Relaxed structures from a DFT study of interstitial C near the interface of amorphous Al2O3 on amorphous InGaZn4O7

They can include metastable forms and reference structures, such as a clean host or a free molecule. Learned potentials proposed many of the starting structures, and made any amorphous part.

A periodic cell (Al52CGa11In11O155Zn44, charge +2), relaxed in r2SCAN:
274
Lattice="11 0 0 0 11 0 0 0 25.5228" pbc="T T T"
Zn 0.299 1.02 -0.002
O 2.317 0.477 0.147
Al 3.689 1.511 0.131
O 5.851 3.92 0.131
O 8.463 7.596 0.191
O 9.056 4.462 0.412
Ga 6.737 0.583 0.544
Zn 4.036 4.348 0.479
Zn 5.19 8.802 0.613
O 7.063 9.779 0.629
In 7.212 5.701 0.75
O 3.279 8.92 0.733
Zn 10.235 7.154 0.984
O 3.358 5.926 1.213
Zn 8.675 2.487 1.439
O 1.134 4.212 1.626
O 6.063 7.266 1.61
O 10.448 1.624 1.76
O 4.08 2.027 1.776
O 0.805 7.501 2.072
O 6.988 1.387 2.183
In 7.845 8.466 2.163
O 7.591 4.096 2.33
Zn 1.725 5.815 2.464
Zn 2.313 8.875 2.512
In 5.755 3.111 2.623
Zn 4.535 6.6 2.616
O 8.981 6.643 2.55
Zn 10.733 0.041 2.866
Zn 0.546 2.89 2.921
O 9.594 9.412 3.002
O 1.689 10.662 3.021
Ga 3.079 0.933 3.056
O 4.808 4.862 3.436
O 3.739 8.01 3.64
Zn 10.556 7.738 3.666
O 6.988 9.531 3.696
O 4.483 10.98 3.749
In 8.832 4.948 3.803
Zn 6.41 0.52 3.863
O 2.229 2.373 3.869
O 10.402 3.683 4.313
O 2.022 5.556 4.417
Zn 5.237 9.012 4.485
O 5.488 2.402 4.586
Ga 8.697 9.999 4.651
O 10.313 0.182 4.848
In 3.331 3.846 4.815
O 0.93 8.389 4.915
Zn 5.67 5.767 5.019
Zn 2.621 7.364 5.137
O 9.876 6.389 5.164
Zn 1.071 10.34 5.273
O 7.68 0.379 5.425
O 7.507 5.053 5.423
O 6.343 7.435 5.612
Zn 4.394 0.662 5.657
In 0.406 4.941 5.69
O 8.928 8.71 5.928
O 2.537 0.322 6.131
Zn 9.395 1.356 6.119
Ga 8.107 6.949 6.063
O 4.623 4.621 6.2
O 5.001 9.813 6.231
In 6.473 3.243 6.298
O 1.803 3.618 6.621
In 10.759 8.006 6.721
O 3.32 7.74 6.869
Zn 1.544 1.656 7
Zn 6.627 10.76 6.975
O 5.481 1.444 7.149
O 8.263 2.492 7.165
Zn 5.382 8.184 7.317
O 0.607 6.194 7.437
O 0.867 9.59 7.404
Zn 2.961 9.667 7.352
O 10.751 1.482 7.627
O 8.754 6.936 7.838
Zn 4.689 5.079 8.095
Zn 2.386 6.813 8.244
O 6.259 4.008 8.301
O 6.719 9.523 8.437
Ga 1.96 3.847 8.502
Zn 4.243 1.191 8.616
Zn 9.744 2.89 8.572
O 5.598 6.733 8.571
Zn 0.117 10.84 8.662
Zn 7.005 2.302 8.832
O 2.566 2.134 8.866
Zn 7.294 5.622 8.938
Zn 10.229 5.737 8.948
O 3.865 10.308 8.96
O 3.086 5.121 9.156
In 8.327 8.524 9.311
O 0.381 4.008 9.389
O 8.791 4.468 9.36
O 9.559 10.153 9.669
O 2.342 7.737 9.867
O 5.703 1.345 9.984
O 8.576 2.023 10.07
Zn 5.672 10.21 10.094
O 10.404 7.155 10.257
O 1.181 10.973 10.283
Zn 5.492 7.269 10.424
O 7.495 7.032 10.496
In 2.842 9.599 10.713
Ga 8.578 0.354 10.812
In 2.156 1.699 10.977
Ga 8.411 3.66 11.108
Ga 1.051 7.261 11.052
Zn 3.435 5.089 11.236
O 6.589 3.885 11.339
O 4.755 8.832 11.283
O 7.254 10.21 11.251
Ga 5.407 2.453 11.404
Zn 0.391 4.374 11.357
Zn 10.801 10.002 11.432
O 3.704 3.169 11.535
O 3.47 0.305 11.839
O 9.598 4.912 11.838
Zn 8.975 6.906 11.773
O 4.904 6.111 11.947
O 1.667 5.751 12.022
O 1.175 8.802 12.05
O 9.746 0.397 12.213
O 0.713 2.643 12.152
Zn 6.447 5.291 12.747
O 9.372 8.618 12.654
O 8.424 2.607 12.858
Zn 4.705 7.798 12.996
Zn 7.72 9.547 13.012
O 5.623 1.587 13.131
Ga 10.164 1.972 13.134
Al 4.104 0.497 13.44
O 7.975 6.187 13.607
Zn 10.983 8.55 13.677
Zn 9.629 5.223 13.783
O 2.963 7.486 13.844
Zn 4.291 3.241 14.004
Al 1.942 6.035 13.966
Ga 7.089 2.411 14.094
Zn 1.569 2.629 14.116
O 6.304 8.259 14.133
O 2.699 4.397 14.173
O 0.152 6.623 14.168
O 3.198 1.631 14.338
O 6.166 4.055 14.308
O 4.196 9.935 14.344
O 0.203 1.192 14.393
O 10.459 3.65 14.369
O 7.17 10.581 14.594
O 1.208 9.555 14.845
Al 2.829 8.854 14.926
Al 7.56 7.261 14.961
Al 5.756 9.698 15.251
Al 0.335 10.937 15.527
O 7.738 1.854 15.75
O 9.044 7.764 15.82
Al 8.099 0.151 15.943
O 1.743 5.953 15.91
O 9.674 10.375 15.942
Al 5.862 4.727 16.03
O 4.344 5.695 15.956
Al 0.1 6.661 15.993
O 4.578 3.239 16.12
Al 10.691 3.714 16.082
Al 2.914 4.443 16.053
O 1.442 3.222 16.213
O 6.871 6.308 16.269
O 10.026 5.356 16.542
O 5.282 0.12 16.562
O 3.167 8.311 16.566
O 6.348 8.865 16.721
O 0.864 0.461 17.044
Al 4.809 1.771 17.049
O 7.322 4.087 17
Al 9.706 8.915 16.95
O 0.29 8.114 17.052
O 9.786 2.798 17.227
Al 1.57 1.932 17.439
Al 3.542 6.478 17.366
Al 7.894 2.468 17.526
Al 8.434 5.378 17.459
O 7.694 0.035 17.709
O 3.047 4.71 17.829
Al 6.391 7.442 17.825
Al 1.879 8.536 17.799
O 3.252 1.542 17.902
Al 6.057 10.216 17.971
O 6.09 2.297 18.237
O 5.013 6.512 18.457
O 7.76 6.608 18.581
O 2.45 7.119 18.614
O 9.392 9.387 18.643
O 2.243 9.966 18.719
O 1.024 2.88 18.842
Al 10.124 3.067 19.046
Al 3.336 0.27 19.117
O 8.751 1.865 19.136
O 9.128 4.575 19.061
O 5.946 8.803 19.113
Al 8.865 0.087 19.205
O 5.075 0.09 19.317
Al 2.377 4.068 19.255
Al 5.631 3.13 19.704
O 1.23 5.203 20.05
O 0.72 8.335 19.977
Al 10.003 8.512 20.039
O 3.819 3.236 20.062
O 6.381 4.696 20.085
Al 8.167 5.656 20.101
Al 5.152 5.972 20.145
O 10.705 0.134 20.192
Al 2.079 6.898 20.317
Al 1.262 10.024 20.291
O 9.329 7.016 20.486
Al 4.978 8.714 20.604
O 7.684 10.793 20.575
O 2.551 0.321 20.686
Al 6.035 0.382 20.847
O 3.575 5.726 20.825
O 10.526 3.009 20.908
O 3.248 8.414 20.953
O 5.666 2.078 21.182
O 5.742 7.231 21.286
Al 0.628 4.298 21.389
Al 10.624 1.353 21.495
O 9.557 9.232 21.647
O 5.215 10.077 21.74
Al 4.065 2.829 21.813
O 8.175 5.633 21.966
O 2.181 3.772 22.215
O 1.745 6.723 22.157
Al 8.948 7.36 22.179
O 1.213 9.666 22.208
Al 8.345 10.44 22.252
Al 2.383 0.148 22.419
O 9.18 1.098 22.458
O 0.972 1.248 22.638
O 10.717 5.036 22.646
Al 3.198 5.468 22.612
Al 2.621 8.317 22.668
O 3.432 1.578 22.936
O 4.651 4.194 22.876
Al 9.022 4.575 23.015
O 7.554 8.062 22.968
O 6.828 0.331 23.069
Al 5.879 7.318 23.128
O 7.632 3.41 23.335
O 4.023 7.015 23.356
O 10.302 7.571 23.356
Al 10.645 9.36 23.375
Al 1.896 2.517 23.507
O 3.313 9.982 23.537
Al 5.197 10.455 23.536
Al 7.937 1.666 23.568
Al 0.638 6.422 23.574
Al 6.115 4.28 23.878
O 8.957 9.95 23.928
O 6.449 5.967 24.206
O 5.76 8.867 24.241
O 2.031 5.369 24.296
O 1.706 8.058 24.292
O 0.481 2.839 24.609
Al 7.75 8.854 24.606
O 0.403 10.176 24.805
C 9.61 4.947 24.92
O 5.114 0.572 25.079
O 2.93 3.054 25.06
Al 2.149 9.763 25.07
O 10.714 5.646 25.168
Zn 3.092 7.035 25.209
O 8.087 1.56 25.296
Al 1.329 4.136 25.443

A periodic cell (Al52CGa11In11O155Zn44), relaxed in r2SCAN:
274
Lattice="11 0 0 0 11 0 0 0 25.5228" pbc="T T T"
Al 3.74 1.399 0.123
Zn 0.494 1.024 0.152
O 5.543 3.873 0.167
Zn 3.56 4.246 0.205
O 2.409 0.323 0.366
Al 10.82 4.332 0.378
O 8.956 8.159 0.393
Zn 5.255 8.731 0.427
Ga 6.722 0.529 0.526
O 7.023 9.737 0.589
O 3.345 8.748 0.703
Zn 10.653 7.576 0.84
In 7.816 5.735 0.887
Zn 8.738 2.492 1.157
O 3.121 5.738 1.297
O 6.121 7.304 1.508
O 4.023 2.037 1.744
O 10.451 1.551 1.833
O 6.93 1.404 2.098
O 7.82 3.99 2.225
O 0.066 4.41 2.157
O 0.943 7.599 2.247
In 7.866 8.482 2.202
In 5.796 3.222 2.331
Zn 4.562 6.563 2.376
Zn 1.522 5.72 2.468
O 8.867 6.577 2.59
Zn 2.477 8.862 2.557
Zn 10.73 10.933 2.826
Ga 3.087 0.951 2.987
O 9.635 9.355 3.105
O 1.728 10.625 3.07
Zn 0.392 2.735 3.179
O 4.909 4.907 3.327
O 3.859 7.927 3.633
Zn 10.611 7.717 3.711
O 7.036 9.627 3.693
O 4.467 0.013 3.765
Zn 6.4 0.645 3.839
O 2.218 2.383 3.844
In 9.035 4.805 3.76
O 5.555 2.525 4.412
O 2.039 5.473 4.413
Zn 5.336 8.974 4.431
In 3.487 3.83 4.666
Ga 8.734 10.047 4.694
O 10.375 0.203 4.847
O 10.297 3.376 4.763
Zn 5.791 5.771 4.854
O 1.015 8.392 4.999
O 10.01 6.324 5.106
Zn 2.693 7.298 5.095
Zn 1.155 10.352 5.096
O 7.614 5.038 5.336
O 7.734 0.473 5.389
O 6.426 7.41 5.572
Zn 4.34 0.536 5.656
In 0.493 4.862 5.754
Zn 9.503 1.613 5.942
O 8.99 8.673 5.905
Ga 8.189 6.885 5.973
O 4.694 4.676 6.098
O 2.497 0.221 6.201
In 6.497 3.249 6.207
O 5.108 9.779 6.187
O 1.908 3.572 6.663
In 10.824 7.993 6.725
O 3.346 7.714 6.862
Zn 6.677 10.819 6.917
O 5.425 1.466 7.033
Zn 1.568 1.644 7.005
O 8.253 2.487 7.168
Zn 5.411 8.173 7.246
Zn 2.877 9.593 7.415
O 0.65 6.162 7.463
O 10.769 1.491 7.621
O 0.886 9.427 7.692
O 8.789 6.886 7.787
Zn 4.716 5.13 7.979
O 6.276 4.037 8.233
Zn 2.411 6.81 8.258
O 6.781 9.611 8.424
Ga 2.019 3.824 8.525
O 5.639 6.763 8.539
Zn 4.272 1.179 8.562
Zn 9.753 2.874 8.561
Zn 0.096 10.866 8.669
Zn 7.035 2.348 8.797
O 2.608 2.113 8.911
Zn 7.328 5.624 8.87
Zn 10.278 5.717 8.942
O 3.898 10.295 8.939
O 3.16 5.106 9.141
In 8.368 8.515 9.182
O 0.432 4 9.411
O 8.821 4.47 9.355
O 9.544 10.15 9.705
O 5.722 1.389 9.929
O 2.453 7.676 9.924
O 8.595 2.036 10.084
Zn 5.71 10.223 10.069
O 10.463 7.14 10.249
O 1.196 10.982 10.299
O 7.54 7.076 10.441
Zn 5.529 7.286 10.393
In 2.865 9.606 10.689
Ga 8.573 0.367 10.832
In 2.183 1.702 10.993
Ga 8.437 3.676 11.103
Ga 1.099 7.254 11.059
Zn 3.474 5.109 11.2
O 6.615 3.892 11.342
O 4.786 8.842 11.267
O 7.193 10.336 11.339
Ga 5.432 2.455 11.384
Zn 0.414 4.388 11.366
Zn 10.808 10 11.414
O 3.739 3.188 11.572
Zn 9.004 6.931 11.725
O 3.519 0.309 11.817
O 9.615 4.939 11.835
O 4.94 6.13 11.929
O 1.701 5.748 12.047
O 1.193 8.806 12.042
O 9.771 0.408 12.215
O 0.737 2.655 12.156
O 9.379 8.624 12.646
Zn 6.465 5.298 12.747
O 8.458 2.646 12.882
Zn 4.708 7.817 12.972
Zn 7.719 9.542 13.015
O 5.653 1.599 13.123
Ga 10.189 1.983 13.129
Al 4.136 0.507 13.425
O 7.977 6.194 13.623
Zn 10.995 8.568 13.669
Zn 9.646 5.263 13.781
O 2.987 7.497 13.868
Zn 4.292 3.257 13.977
Al 1.972 6.042 13.989
Ga 7.104 2.427 14.097
Zn 1.585 2.667 14.126
O 6.294 8.255 14.132
O 2.731 4.42 14.213
O 0.188 6.653 14.19
O 3.208 1.642 14.299
O 6.156 4.065 14.313
O 4.201 9.947 14.335
O 0.216 1.233 14.407
O 10.534 3.716 14.355
O 7.173 10.563 14.606
O 1.218 9.587 14.829
Al 2.835 8.877 14.935
Al 7.543 7.269 14.974
Al 5.75 9.699 15.26
Al 0.348 10.968 15.528
O 7.765 1.85 15.741
O 9.014 7.807 15.811
Al 8.097 0.145 15.949
O 1.768 5.958 15.948
O 9.692 10.403 15.931
Al 5.86 4.728 16.041
O 4.349 5.701 16.035
Al 0.141 6.675 16.012
O 4.561 3.241 16.14
Al 10.737 3.764 16.074
Al 2.945 4.434 16.115
O 1.478 3.238 16.223
O 6.883 6.318 16.305
O 5.279 0.126 16.543
O 10.035 5.396 16.544
O 3.153 8.357 16.586
O 6.28 8.841 16.726
O 7.342 4.096 16.942
Al 9.708 8.937 16.928
O 0.885 0.475 17.046
O 0.295 8.143 17.035
Al 4.804 1.761 17.068
O 9.846 2.807 17.172
Al 3.509 6.473 17.44
Al 1.582 1.956 17.456
Al 7.958 2.51 17.496
Al 8.424 5.4 17.451
O 7.685 10.948 17.686
Al 1.871 8.586 17.804
O 3.245 1.518 17.91
O 3.025 4.714 17.916
Al 6.394 7.45 17.865
Al 6.02 10.22 17.972
O 6.127 2.299 18.19
O 4.994 6.551 18.504
O 7.794 6.622 18.634
O 2.381 7.156 18.64
O 9.415 9.345 18.628
O 2.159 9.973 18.803
O 1.045 2.882 18.862
O 8.817 1.812 19.021
Al 10.168 3.028 19.035
O 9.066 4.464 18.971
O 5.929 8.813 19.115
Al 8.875 0.055 19.178
Al 3.25 0.298 19.197
O 5.007 0.103 19.312
Al 2.377 4.099 19.403
Al 5.658 3.127 19.656
O 6.377 4.702 20.032
Al 9.856 8.296 19.984
O 3.844 3.155 20.085
O 1.117 5.226 20.086
Al 8.215 5.504 20.122
O 0.605 8.338 20.091
Al 5.147 5.956 20.17
Al 1.943 6.914 20.342
O 10.597 0.1 20.357
Al 1.129 10.023 20.385
O 9.593 6.67 20.473
O 7.683 10.872 20.483
Al 4.907 8.701 20.564
O 2.362 0.367 20.735
Al 6.044 0.374 20.84
O 3.526 5.687 20.757
O 10.515 3.003 20.893
O 3.172 8.397 20.982
O 5.84 2.106 21.086
O 5.735 7.255 21.301
O 8.906 8.837 21.412
Al 0.435 4.392 21.471
Al 10.711 1.41 21.627
O 5.216 10.021 21.652
Al 4.222 2.651 21.795
O 8.261 5.44 21.931
O 2.042 3.787 22.129
Al 8.393 10.447 22.099
O 1.683 6.666 22.189
Al 9.021 7.141 22.157
O 1.063 9.761 22.315
Al 2.375 0.258 22.508
O 9.213 1.097 22.474
Al 3.137 5.373 22.54
O 3.946 1.15 22.682
Al 2.592 8.271 22.711
O 4.587 4.103 22.779
O 6.833 0.319 22.913
O 1.07 1.473 22.885
O 10.623 4.85 23.002
Al 5.691 7.365 23.1
O 3.937 7.043 23.342
O 10.383 7.527 23.257
O 7.422 3.332 23.423
Al 5.098 10.617 23.378
Al 7.893 1.636 23.508
Al 8.78 4.635 23.512
O 7.753 7.4 23.599
Al 10.786 9.247 23.605
O 3.234 9.927 23.564
Al 0.653 6.308 23.728
O 9.025 9.825 23.696
Al 1.7 3.087 23.773
O 6.232 5.843 23.917
Al 5.897 4.094 23.972
O 5.868 8.934 24.008
O 2.256 5.161 24.162
C 7.614 6.11 24.269
O 1.648 8.039 24.316
O 3.168 2.702 24.678
Al 7.908 8.91 24.707
O 0.422 10.098 25.046
O 5.136 0.475 25.064
O 0.594 2.947 25.143
Al 2.212 9.692 25.145
O 8.119 1.343 25.207
O 9.169 4.088 25.345
Zn 2.937 6.873 25.263
O 0.174 5.981 25.432

A periodic cell (Al52CGa11In11O155Zn44, charge +1, net moment 1 μB), relaxed in r2SCAN:
274
Lattice="11 0 0 0 11 0 0 0 25.5228" pbc="T T T"
Zn 0.482 1.034 0.143
Al 3.732 1.401 0.14
O 5.645 4.012 0.178
Zn 3.619 4.263 0.246
O 8.871 8.051 0.337
O 2.404 0.333 0.399
Al 10.799 4.344 0.398
Zn 5.238 8.698 0.415
Ga 6.707 0.512 0.535
O 7.001 9.719 0.608
O 3.337 8.739 0.709
In 7.721 5.597 0.846
Zn 10.542 7.47 0.927
Zn 8.725 2.351 1.312
O 3.114 5.731 1.316
O 6.145 7.176 1.388
O 4.064 2.035 1.75
O 10.461 1.515 1.859
O 6.947 1.357 2.124
O 7.829 3.907 2.226
O 0.033 4.395 2.175
In 7.859 8.406 2.184
O 0.927 7.573 2.251
In 5.802 3.176 2.402
Zn 4.583 6.529 2.373
Zn 1.515 5.699 2.491
O 8.833 6.487 2.463
Zn 2.474 8.835 2.578
Zn 10.781 10.88 2.839
Ga 3.1 0.926 2.995
O 9.639 9.309 3.063
O 1.75 10.596 3.095
Zn 0.405 2.712 3.196
O 4.931 4.885 3.338
O 3.887 7.893 3.615
In 9.065 4.789 3.732
O 7.041 9.551 3.672
O 4.487 10.981 3.746
Zn 6.41 0.576 3.847
O 2.237 2.377 3.817
Zn 10.664 7.745 3.764
O 5.533 2.481 4.45
O 2.051 5.458 4.415
Zn 5.336 8.949 4.454
In 3.48 3.813 4.703
Ga 8.743 10.01 4.665
O 10.378 0.163 4.836
O 10.309 3.353 4.764
Zn 5.8 5.76 4.872
O 10.021 6.298 5.044
O 1.054 8.372 5.022
Zn 2.723 7.274 5.101
Zn 1.151 10.335 5.196
O 7.633 5.023 5.309
O 7.737 0.426 5.364
Zn 4.387 0.563 5.643
O 6.444 7.396 5.584
In 0.495 4.853 5.755
Zn 9.524 1.587 5.934
O 9.031 8.633 5.853
Ga 8.211 6.865 5.966
O 4.711 4.665 6.107
O 2.549 0.261 6.184
In 6.519 3.24 6.214
O 5.112 9.779 6.189
O 1.936 3.579 6.654
In 10.837 7.993 6.76
O 3.379 7.714 6.856
Zn 6.697 10.806 6.925
Zn 1.6 1.646 7.022
O 5.466 1.453 7.055
O 8.265 2.454 7.152
Zn 5.452 8.172 7.264
Zn 2.936 9.605 7.388
O 0.667 6.16 7.45
O 10.79 1.507 7.603
O 0.901 9.525 7.567
O 8.833 6.895 7.772
Zn 4.738 5.111 7.993
O 6.3 4.023 8.231
Zn 2.449 6.799 8.244
O 6.8 9.573 8.411
Zn 9.759 2.872 8.548
Ga 2.034 3.831 8.524
O 5.654 6.747 8.544
Zn 4.286 1.18 8.569
Zn 0.111 10.882 8.663
Zn 7.041 2.325 8.793
O 2.623 2.119 8.908
Zn 7.338 5.616 8.886
Zn 10.289 5.712 8.944
O 3.917 10.295 8.937
O 3.175 5.112 9.143
In 8.393 8.506 9.213
O 8.834 4.463 9.343
O 0.445 4.007 9.402
O 9.567 10.155 9.688
O 5.734 1.378 9.938
O 2.409 7.713 9.879
O 8.604 2.032 10.074
Zn 5.718 10.21 10.061
O 10.448 7.157 10.231
O 1.207 10.988 10.287
O 7.547 7.056 10.442
Zn 5.539 7.277 10.398
In 2.873 9.61 10.686
Ga 8.584 0.362 10.82
In 2.188 1.707 10.995
Ga 1.089 7.266 11.043
Ga 8.442 3.671 11.097
Zn 3.474 5.108 11.211
O 6.62 3.896 11.33
O 4.786 8.833 11.259
O 7.222 10.295 11.304
Ga 5.439 2.457 11.383
Zn 0.422 4.39 11.363
Zn 10.825 10.017 11.417
O 3.744 3.189 11.57
Zn 9.003 6.926 11.737
O 3.519 0.31 11.816
O 9.62 4.938 11.826
O 4.941 6.129 11.932
O 1.7 5.764 12.031
O 1.197 8.809 12.037
O 9.77 0.409 12.212
O 0.736 2.657 12.153
O 9.382 8.622 12.643
Zn 6.467 5.294 12.744
O 8.453 2.643 12.873
Zn 4.71 7.817 12.973
Zn 7.727 9.549 13.011
O 5.654 1.599 13.119
Ga 10.185 1.986 13.127
Al 4.134 0.514 13.425
O 7.98 6.194 13.616
Zn 10.997 8.564 13.662
Zn 9.646 5.258 13.774
O 2.987 7.504 13.865
Zn 4.288 3.266 13.972
Al 1.969 6.053 13.984
Ga 7.101 2.429 14.093
Zn 1.581 2.668 14.124
O 6.301 8.261 14.124
O 2.718 4.427 14.205
O 0.184 6.647 14.188
O 3.208 1.652 14.297
O 6.153 4.067 14.312
O 4.2 9.952 14.332
O 0.216 1.23 14.4
O 10.515 3.707 14.357
O 7.171 10.577 14.596
O 1.211 9.583 14.828
Al 2.833 8.884 14.933
Al 7.549 7.271 14.966
Al 5.752 9.703 15.245
Al 0.341 10.965 15.52
O 7.753 1.861 15.744
O 9.023 7.804 15.806
Al 8.088 0.156 15.946
O 9.681 10.41 15.931
Al 5.854 4.735 16.038
O 4.345 5.71 16.02
O 1.771 5.979 15.951
Al 0.132 6.68 16.011
O 4.553 3.251 16.14
Al 10.72 3.762 16.075
Al 2.938 4.442 16.103
O 1.465 3.245 16.218
O 6.885 6.324 16.299
O 5.269 0.14 16.541
O 10.031 5.396 16.553
O 3.15 8.368 16.587
O 6.29 8.854 16.714
Al 9.704 8.944 16.921
O 0.883 0.469 17.038
O 7.326 4.103 16.961
O 0.288 8.148 17.043
Al 4.793 1.774 17.07
O 9.83 2.811 17.182
Al 1.569 1.955 17.441
Al 3.493 6.489 17.416
Al 7.94 2.51 17.502
Al 8.418 5.403 17.456
O 7.671 10.973 17.689
Al 6.388 7.455 17.847
Al 1.865 8.598 17.803
O 3.233 1.533 17.916
O 3.014 4.727 17.9
Al 6.008 10.229 17.956
O 6.108 2.308 18.21
O 4.987 6.552 18.483
O 7.777 6.624 18.637
O 2.381 7.169 18.642
O 9.401 9.361 18.623
O 2.144 9.982 18.813
O 1.03 2.88 18.852
O 8.802 1.823 19.039
Al 10.154 3.031 19.039
O 9.059 4.473 18.993
O 5.913 8.824 19.095
Al 8.855 0.066 19.18
Al 3.228 0.313 19.199
O 4.984 0.096 19.319
Al 2.356 4.09 19.361
Al 5.644 3.152 19.67
Al 9.851 8.315 19.969
O 3.828 3.193 20.078
O 6.375 4.728 20.074
O 1.132 5.219 20.093
Al 8.197 5.513 20.131
O 0.595 8.338 20.098
Al 5.137 5.989 20.153
Al 1.947 6.919 20.341
O 10.59 0.101 20.381
Al 1.125 10.023 20.395
O 9.561 6.69 20.467
Al 4.877 8.753 20.532
O 7.67 10.888 20.499
O 2.352 0.381 20.749
Al 6.026 0.396 20.827
O 3.533 5.735 20.78
O 10.523 3.003 20.903
O 3.152 8.434 20.986
O 5.799 2.12 21.098
O 5.718 7.304 21.271
O 8.926 8.865 21.416
Al 0.473 4.369 21.474
Al 10.713 1.412 21.644
O 5.21 10.043 21.662
Al 4.162 2.682 21.794
O 8.296 5.467 21.994
O 2.082 3.771 22.141
Al 9.043 7.178 22.137
Al 8.396 10.469 22.108
O 1.663 6.677 22.192
O 1.06 9.754 22.33
Al 2.363 0.276 22.524
O 9.214 1.113 22.502
Al 3.137 5.405 22.545
O 3.925 1.181 22.708
Al 2.55 8.306 22.708
O 4.587 4.122 22.788
O 6.832 0.337 22.946
O 1.065 1.488 22.914
O 10.654 4.824 23.011
Al 5.606 7.451 23.039
O 3.899 7.079 23.345
O 10.362 7.514 23.281
O 7.444 3.358 23.426
Al 5.082 10.661 23.378
Al 7.894 1.645 23.535
Al 8.842 4.604 23.5
O 7.713 7.424 23.542
Al 10.787 9.237 23.637
O 3.225 9.95 23.583
Al 0.655 6.312 23.735
O 9.015 9.824 23.712
Al 1.71 3.131 23.811
O 6.201 5.896 23.83
Al 5.903 4.106 23.948
O 5.866 8.955 24.012
O 2.252 5.166 24.158
C 7.493 6.205 24.177
O 1.618 8.063 24.319
O 3.181 2.74 24.729
Al 7.87 8.929 24.701
O 5.131 0.495 25.071
O 0.415 10.127 25.055
O 8.102 1.374 25.242
O 0.563 2.961 25.153
Al 2.202 9.705 25.163
O 9.138 4.216 25.318
Zn 2.852 6.875 25.304
O 0.214 5.978 25.45
